{"formula": "amorphous SiO₂ with 4.1 OH groups/nm²", "case": "C atom (in C6H16HfN2; bonded to 3 H and N; one of 2 alike) of the adsorbed product of the step O-H* + O-Hf(NEtMe)3* → (O)2Hf(NEtMe)2* + HNEtMe (earlier: Hf(NEtMe)4 binds at O-H and loses NEtMe as HNEtMe), coverage 0.69 per nm²", "xc": "PBEsol ΔSCF on r²SCAN+rVV10 geometries", "remark": "not checked against measurements; one small patch, and a learned potential made the glass; the surface is metastable, as it has a lower form; the product may have lower forms", "C 1s core-level shift (CLS) vs. C bonded to 3 H and N in gas-phase TEMAH, averaged over 4 such atoms [eV]": 0.13}
{"formula": "bare monoclinic-phase HfO₂ (1̄11) substrate", "case": "C atom (bonded to 3 H and C; 2.1 Å above the adsorbate-free surface's top heavy atom; one of 2 alike) of intact adsorbed SiH3(NiPr2), coverage 0.76 per nm²", "xc": "HSE06 ΔSCF on r²SCAN+rVV10 geometries", "remark": "not checked against measurements; at best metastable, as a reacted form is lower", "C 1s core-electron binding energy shift (ΔCEBE) relative to C bound to 3 H and C in an isolated SiH₃(NiPr₂) molecule [eV]": -0.31}